Simulation summary

Within PET-OMat-S (machine-learned potential), ScAlGe (No. 139) is found to have a lowest optical phonon at the zone centre (negative if imaginary) of 103.3 cm⁻¹.
the (010) CuSnSbSe3 surface (No. 11) (film 4.0 angstroms in thickness) was studied in HSE12s, where its ionization energy equals 5.5 eV.
Within DFT-r2SCAN, Ba2Al3GaSe8 (Pm) is found to have a transverse speed of sound in a polycrystal of 2.036 km/s and an elastic Debye temperature of 218.5 K.
Within DFT (LDA), a two-dimensional (2D) nanosheet of Cu2MoCl6 (No. 148) (layer count 2) is found to have a net moment of 0.2 μB/atom.